DFT results

Q: What does r2SCAN+rVV10 give for Zr3Br4Cl2 (P3m1)?
A: The closest Zr–Cl contact distance is 2.62 Å and the closest Zr–Br contact distance is 2.73 Å.

Task: estimate the r2SCAN+rVV10 result for C11H15Cl2NO2 (P21).
Answer: dE_g/dP -146 meV/GPa, theoretical ∂Eg/∂(ln V) 1.56 eV, theoretical V(∂Eg^dir/∂V) 1.56 eV and bulk modulus B 10.7 GPa

Q: What does r²SCAN give for HfRuZn4 (F-43m)?
A: The theoretical direct gap Eg^dir is 0.45 eV and the theoretical band gap with SOC is 0.38 eV.

Task: estimate the r²SCAN result for BaAu8Zn4 (I4/mmm).
Answer: CIE 1976 lightness 90, CIE 1976 a* coordinate -2, CIELAB b* 6 and colour coordinate C* (CIELAB) 6

Q: What does r²SCAN give for Nb6OsPt (Pm-3)?
A: The mean atoms-in-molecules (AIM) basin volume for Nb is 15.0 Å³, the mean atoms-in-molecules (AIM) basin volume for Os is 24.0 Å³ and the mean atoms-in-molecules (AIM) basin volume for Pt is 23.5 Å³.

Task: estimate the r2SCAN+U+rVV10 result for Cr(SO4)2Cl (C2/m).
Answer: enthalpy of formation -1.31 eV atom⁻¹

Task: estimate the r²SCAN result for TiTaVIr (F-43m).
Answer: magnetic moment on the titanium atom -0.23 Bohr magnetons, magnetic moment on the tantalum atom -0.12 Bohr magnetons, magnetic moment on the vanadium atom 1.17 Bohr magnetons and magnetic moment on the iridium atom 0.06 Bohr magnetons

Task: estimate the r²SCAN result for Cs6OCl4 (R-3c).
Answer: r2SCAN gap without SOC 2.62 eV